First-principles data

Compound & Symmetry & Functional & Remark & Mixing enthalpy with respect to I-42m KAgGa2S4 and I-42m KAgAl2S4 [meV atom⁻¹] \\
\hline
tetragonal AgAlGaKS4 & I-4 & LAK & doubtful: it includes the strain energy of another functional's geometry & 0.373 \\